Computed values

Q: What does r²SCAN give for Sc2MnAg in P4/mmm, No. 123?
A: The maximum ρλ over the transport axes is 11.8 ×10⁻¹⁶ Ω m² and the transport spin polarization is 47 %.